Calculated properties

compound; space group; case; theory; remark; result
HfTiN2; P-3m1, #164; constrained to the HfMoN2 lattice; r2SCAN; -; "D(EF) 0.535 states/eV per atom; Fermi-surface average of vF 4.096 10⁵ m/s"
Mg7La; P4/mmm, #123; +2% biaxial (001) strain at constant perpendicular cell length; PBE+D4; -; "D(EF) 0.497 states/eV per atom; ⟨σ∥⟩ (tension positive) 1.455 GPa"
NaEuTl2; P4/mmm; -; LAK; -; "D(EF) 0.604 states/eV per atom; maximum spin magnetic moment on a single atom 6.540 μ_B"
MoP (molybdenum phosphide); P63/mmc, #194; uniaxial [1-100] strain of -3%; PBEsol; doubtful; D(EF) 0.430 states/eV per atom
NiZnGa2; P-3m1, #164; P = 6 GPa; r2SCAN; -; "D(EF) 0.446 states/eV per atom; Fermi-surface average of vF 8.780 10⁵ m/s"
SnPbGe2; P-4m2, #115; uniaxial [001] strain of -3%, laterally clamped; PBE; -; D(EF) 0.095 states/eV per atom
NbZr2CN2; P3m1, #156; P = 6 GPa; PBE; -; D(EF) 0.304 states/eV per atom
MoSi2 (molybdenum disilicide); Fm-3m, #225; -; LDA (VWN)+SOC; -; "D(EF) 0.734 states/eV per atom; Fermi-surface average of vF 4.212 10⁵ m/s"
TaNbS8; P422, #89; -; PBE; -; "D(EF) 0.229 states/eV per atom; G_VRH 52.32 GPa; VRH-averaged elastic modulus E 125.7 GPa; C11 162.6 GPa; C12 33.53 GPa; C13 16.02 GPa"
Ba2TiNbO6; P4/mmm, #123; uniaxial [100] strain of +2%; LDA; -; D(EF) 0.215 states/eV per atom
Ta2VC3; P-3m1, #164; -; PBE; doubtful; D(EF) 0.395 states/eV per atom
fluorite-type CoSi2; Fm-3m; -; WC; -; "D(EF) 0.339 states/eV per atom; Fermi-surface average of vF 7.609 10⁵ m/s"
CdI2-type rhodium ditelluride; -; -; PBE; -; "D(EF) 0.645 states/eV per atom; Fermi-surface average of vF 5.418 10⁵ m/s"
FeMn3Te4; C2/m, #12; -; optB88-vdW; -; "D(EF) 0.592 states/eV per atom; spin polarisation near the Fermi level 84.31 %; maximum spin magnetic moment on a single atom 3.974 μ_B"
WReS2Se2; P-6m2, #187; P = 2 GPa; SCAN; doubtful; D(EF) 0.336 states/eV per atom
1T-tungsten ditelluride; -; -; WC; -; "D(EF) 0.345 states/eV per atom; Fermi-surface average of vF 3.510 10⁵ m/s"
Ga2TeS; R-3m, #166; -; LAK; -; "D(EF) 0.430 states/eV per atom; Fermi-surface average of vF 9.321 10⁵ m/s"
θ-tantalum nitride; -; -; PBEsol; -; D(EF) 0.034 states/eV per atom
ScCd3Ag4; Im-3m, #229; constrained to the Mg3ScAg4 lattice; vdW-DF-C09; -; D(EF) 0.495 states/eV per atom
Ga2Se3 (gallium(III) selenide); R-3c, #167; -; PBEsol+D3(BJ); -; D(EF) 0.017 states/eV per atom
Sr2ZrVO6; P4/mmm, #123; -; PBEsol; -; "D(EF) 0.266 states/eV per atom; spin polarisation near the Fermi level 99.81 %; maximum spin magnetic moment on a single atom 0.909 μ_B"
PbSnCS; P3m1, #156; -; LDA; -; "D(EF) 0.075 states/eV per atom; C11 171.1 GPa; C12 52.73 GPa; C13 11.05 GPa; C33 31.58 GPa; C44 -18.01 GPa"
PdPtGeSi; Pm, #6; P = 2.5 GPa; PBE; -; D(EF) 0.252 states/eV per atom
Mn4Co4CN; P4/mmm; -; LDA; -; "D(EF) 1.240 states/eV per atom; spin polarisation near the Fermi level -20.07 %; maximum spin magnetic moment on a single atom 1.302 μ_B"